Simulation summary

Si (silicon) [Fd-3m, cubic], ordered alloy with oxygen at a site fraction x = 1/16 on the silicon sublattice, [111] tensile test of neutral orthorhombic Imm2 Si15O, all but the axial stress relaxed / r2SCAN meta-GGA (remark: the cell distorts with no load, and only one orientation of that was followed) / ΔV/V0 at 15% tensile strain: 11.1 % / ΔV/V0 at 17.5% tensile strain: 13.3 % / ΔV/V0 at 20% tensile strain: 15.5 % / ΔV/V0 at 22.5% tensile strain: 18.3 %
Si0.5Ge0.5(100)-(2×1), with one H on each dimer atom, etch step H2O2(g) → H2O (near the surface, with no covalent bond to it) + O (on the site's neighbour Si and a further Ge), with the surface's Si-Ge parted (the first reaction of H2O2 near the Si-Si back bond of (*Ge)(*GeH)(*Si)SiH), at a site with one Si that starts bonded to Si at 2.36, Si at 2.36, Si at 2.39 and Ge at 2.41 Å, 1.22 nm² cell / RPBE//r2SCAN+rVV10 (remark: r2SCAN+rVV10 missed its lab check on barriers; another bond may react more easily; one random arrangement of the alloy) / barrier height ΔE‡ above the adsorbed pre-reaction complex: 0.81 eV / transition state energy ETS referenced to the free reactants: 0.96 eV / backward activation energy Ea,b: 4.24 eV / overall energy barrier (largest rise from any state to a later one): 0.96 eV
a-InGaZnO (In:Ga:Zn = 2:3:1), O atom (bonded to 2 In and 2 Ga; 3.76 Å from the defect) at interstitial H (charge -1; as H on metal; nearest metals In at 1.8 Å, In at 2.1 Å, Ga at 2.9 Å, In at 3.0 Å and Ga at 3.4 Å) / LAK on r2SCAN geometries (remark: such values missed their lab check; a learned potential made the glass; usually not the lowest form at this charge) / ¹⁷O quadrupolar coupling constant C_Q: -1.56 MHz
interstitial O in non-crystalline In2O3, at a site where it rests at charge 0 as a peroxide ion, with O bonded to In at 2.13 Å, and O bonded to In at 2.11 Å, In at 2.17 Å / HISS (remark: a learned potential made the glass; not checked against measurements, and a related check on crystals missed; one site in one model; includes a lasting rearrangement of the glass) / (0/2-) defect level below the bottom of the conduction band: 0.75 eV / (0/2-) defect level above the top of the valence band: 2.26 eV
LuNi4B [P6/mmm] / r2SCAN + Boltzmann transport (remark: this method missed its lab check) / electron mean free path in the a direction at 295 K, as the ρλ product over the electron-phonon resistivity: 8.48 nm / c-axis electron mean free path at 295 K, ρλ/ρph: 8.87 nm / current-weighted electron MFP along a at 295 K: 9.98 nm / electron mean free path along [001], weighted by contribution to the current, at 295 K: 9.64 nm
SiO2-capped RuAl(110) in the CsCl structure, thin cap generated by melt-quench, layer with 39 atoms nm⁻², mean of 2 structures, cell cross-section 101 Å² / PBEsol + Boltzmann transport (remark: the same calculation in r2SCAN missed its lab check on pure metals; a learned potential made the layer) / non-specularity 1 − p of electron scattering (0 if specular): 0.720 / surface-scattering contribution to the resistivity–thickness product per surface, thick-film limit, averaged over current directions: 7.82 μΩ cm nm / resistivity increase due to surface scattering times film thickness, per surface, for thick films carrying current along [001]: 4.49 μΩ cm nm / resistivity increase due to surface scattering times film thickness, per surface, for thick films carrying current along [1-10]: 11.16 μΩ cm nm
a-InGaZnO (In:Ga:Zn = 2:1:2), O atom (bonded to 2 In and 2 Zn; 2.51 Å from the defect) at interstitial H (charge -1; as H on metal; nearest metals Zn at 1.6 Å, In at 2.0 Å, Zn at 2.8 Å, Zn at 3.5 Å and Zn at 3.6 Å) / r2SCAN meta-GGA (remark: such values missed their lab check; a learned potential made the glass; usually not the lowest form at this charge; the sign means little, as η is near 1) / ¹⁷O quadrupolar coupling constant C_Q: -1.93 MHz / quadrupole asymmetry parameter η: 0.96
amorphous InGaZnO4, O atom (bonded to 1 In and 2 Ga; 3.74 Å from the defect) at interstitial H (charge +1; as a hydroxyl; nearest metals Ga at 2.3 Å, Zn at 2.6 Å, In at 2.8 Å, In at 2.9 Å and In at 3.0 Å) / r2SCAN meta-GGA (remark: such values missed their lab check; a learned potential made the glass; includes a lasting rearrangement of the glass) / ¹⁷O quadrupolar coupling constant C_Q: 5.54 MHz / quadrupole asymmetry parameter η: 0.68